Calculated properties

zinc-blende gallium phosphide (space group F4̄3m), arsenic on the phosphorus site, μi = μi(pure element) for every species | HSE06 hybrid DFT (remark: not checked against measurements) | energy of defect formation with the Fermi level at the gap centre: 0.21 eV | stable charge state q at midgap EF: 0.00 e | energy of formation for net charge 0 with the electron chemical potential at the VBM: 0.21 eV
3C-silicon carbide (space group F4̄3m), interstitial cobalt atom, μi = μi(pure element) for every species | r2SCAN with HSE06 band edges (remark: a lower state may be missing; not checked against measurements) | energy of defect formation with the Fermi level at the gap centre: 4.33 eV | stable charge state q at midgap EF: 1 e
cubic indium phosphide (space group F4̄3m), interstitial gold atom, μi = μi(pure element) for every species | rev-vdW-DF2 with HSE06 band edges (remark: a lower state may be missing; not checked against measurements) | energy of defect formation with the Fermi level at the gap centre: 1.82 eV | stable charge state q at midgap EF: 1 e
diamond-cubic Ge (space group Fd-3m), interstitial Si, with the pure elements as reservoirs | HSE06 hybrid DFT (remark: an unsure finite-size correction; a lower state may be missing; not checked against measurements) | energy of defect formation with the Fermi level at the gap centre: 3.97 eV | stable charge state q at midgap EF: 0.00 e | energy of formation for net charge +2 with the electron chemical potential at the VBM: 3.41 eV | energy of formation for net charge 0 with the electron chemical potential at the VBM: 3.97 eV
bixbyite In2O3 (space group Ia-3), K on In's site, on the 8a site with 6 O neighbours at a mean 2.18 Å, with the pure elements as reservoirs | r2SCAN with HSE06 band edges + a polaron self-interaction correction (remark: not checked against measurements) | energy of defect formation with the Fermi level at the gap centre: 5.42 eV | stable charge state q at midgap EF: -1 e
orthorhombic strontium bismuth tantalate (space group Cmc2₁), potassium on the bismuth site, μi = μi(pure element) for every species | HSE06 hybrid DFT (remark: not checked against measurements) | energy of defect formation with the Fermi level at the gap centre: 0.16 eV | stable charge state q at midgap EF: -2 e | energy of formation for net charge -2 with the electron chemical potential at the VBM: 3.95 eV
copper(I) oxide (space group Pn3̄m), strontium on the copper site, μi = μi(pure element) for every species | HSE06 hybrid DFT (remark: not checked against measurements) | energy of defect formation with the Fermi level at the gap centre: -1.92 eV | stable charge state q at midgap EF: 1 e | energy of formation for net charge +1 with the electron chemical potential at the VBM: -2.94 eV | energy of formation for net charge 0 with the electron chemical potential at the VBM: -1.21 eV
ZrO2 (space group Pca21), interstitial Si, with the pure elements as reservoirs | rev-vdW-DF2 with HSE06 band edges (remark: a lower state may be missing; an unsure finite-size correction; not checked against measurements) | energy of defect formation with the Fermi level at the gap centre: 1.27 eV | stable charge state q at midgap EF: 4 e
B-niobium(V) oxide (space group C2/c), tantalum on the niobium site, μi = μi(pure element) for every species | r2SCAN with HSE06 band edges (remark: not checked against measurements) | energy of defect formation with the Fermi level at the gap centre: -0.70 eV | stable charge state q at midgap EF: 0.00 e
α-silicon nitride (space group P31c), scandium on the silicon site, 6c site, 4 nitrogen neighbours, average distance 1.74 Å, chemical potentials fixed at the pure-element values | rev-vdW-DF2 with HSE06 band edges (remark: not converged with the cell's size; not checked against measurements) | energy of defect formation with the Fermi level at the gap centre: -0.05 eV | stable charge state q at midgap EF: -1 e
Pb2ZrTiO6 (space group R3m), Zn on Zr's site, with the pure elements as reservoirs | r2SCAN with HSE06 band edges (remark: not checked against measurements) | energy of defect formation with the Fermi level at the gap centre: 6.34 eV | stable charge state q at midgap EF: -2 e
ordered Ge₀.₂₅Si₀.₇₅ (space group P4̄m2), oxygen on the germanium site, ordered alloy, chemical potentials referenced to the elemental phases | rev-vdW-DF2 with HSE06 band edges (remark: not checked against measurements) | energy of defect formation with the Fermi level at the gap centre: -1.22 eV | stable charge state q at midgap EF: 0.00 e